First-principles data

AuAt (F-43m) was studied in Boltzmann transport with scattering in proportion to the density of states (r2SCAN's bands fitted to HSE06's, with spin-orbit coupling), where its S (undoped, T = 300 K, τ⁻¹ ∝ DOS) equals -56 uV/K, its n-type Seebeck coefficient S (n = 10²⁰ cm⁻³, T = 300 K, scattering rate ∝ DOS) equals -19 uV/K and its thermopower at p = 10²⁰ cm⁻³ and T = 300 K with a scattering rate proportional to the density of states equals 42 uV/K.